Calculated properties

r2SCAN+rVV10 predicts that the reaction Si-H + H2 → Si-H + H2 of one molecule with one Si-H bond in hydrogenated silicon-rich silicon nitride (SRN, a-SiN:H, H atomic fraction 13%) represented by Si52N56H16 (at one 1.48 Å bond picked as typical, with the attacked Si bonded to 1 H and 3 N, and the leaving H to 1 Si, in the product) (remark: the glass is a bond-switching model) has an atoms-in-molecules (AIM) charge on the Si undergoing attack of 2.99 e and a partial charge (Bader) on the attacking H of the molecule of -0.67 e.